Computed values

Rb$_2$Ni$_3$RhF$_{12}$ in R$\bar{3}$m, #166; HSE06 hybrid DFT; calculated band gap 0.00 eV
Y$_2$Ag$_2$Ge$_3$ in Cmcm, #63; r2SCAN meta-GGA; ħω_p (intraband, unscreened) 2.93 eV; unscreened plasma energy (minimum over polarisation directions) 1.93 eV; lowest plasmon energy ħω_pl 14.52 eV; solar absorptance at zero transmittance 48 %; visible transmittance T$_{vis}$ at a film thickness of 10 nm 22 %; bandwidth of hyperbolic dispersion 0.00 eV
RaEu$_2$NiO$_5$ in Immm, #71; HSE06 hybrid DFT; largest unsigned sphere-projected magnetic moment among europium sites 5.90 μ_B; largest unsigned sphere-projected magnetic moment among nickel sites 1.64 μ_B
In$_4$AsSe$_3$ in I4/mmm, #139; r²SCAN+rVV10; enthalpy of formation -0.50 eV/atom
Pt$_3$Cu$_3$Ga$_2$ in Pmmm, #47; r2SCAN meta-GGA; average Bader volume of Pt 17.9 Å³; average Bader volume of Cu 11.0 Å³; average Bader volume of Ga 11.0 Å³
ZrTi2Ru3 in P4/mmm; r2SCAN meta-GGA; reflectivity for light of wavelength 450 nm 61 %; reflectivity for light of wavelength 550 nm 57 %; reflectivity for light of wavelength 633 nm 58 %; reflectivity for light of wavelength 650 nm 57 %
LaAg$_8$Al$_4$ in I4/mmm, #139; r2SCAN meta-GGA; bandwidth of hyperbolic dispersion 0.00 eV; mean imaginary part of the interband dielectric function from 800 to 2500 nm 42
RbNdGeS$_4$ in P2$_1$/m, #11; r²SCAN+rVV10; conduction-band density-of-states effective mass 1.8 m_e; effective density of states in the conduction band at 300 K 5.9e+19 per cm³; energy separation to the next conduction band 0.43 eV; effective mass of a hole (m*$_h$) 0.90 m_e; hole density-of-states effective mass 2.1 m_e; 300 K effective density of valence-band states N$_V$ 7.5e+19 per cm³
InGa2Cl7 in Pna21; r²SCAN+rVV10; electron effective mass m$_e$* along the c direction 2.3 m_e; electron mass parallel to the b-axis 3.0 m_e; electron effective mass along a 3.5 m_e
Ag$_3$SeF in P2$_1$/c, #14; r2SCAN meta-GGA; volume per atom 17.9 Å³ per atom
La$_3$Pd$_2$Ga$_2$ in Pbcm, #57; r2SCAN meta-GGA; enthalpy of formation -0.81 eV/atom
La$_4$SnSb$_2$ in I$\bar{4}$2d, #122; r²SCAN+rVV10; reflectivity for light of wavelength 450 nm 42 %; reflectivity for light of wavelength 550 nm 37 %; reflectivity for light of wavelength 633 nm 33 %; reflectivity for light of wavelength 650 nm 33 %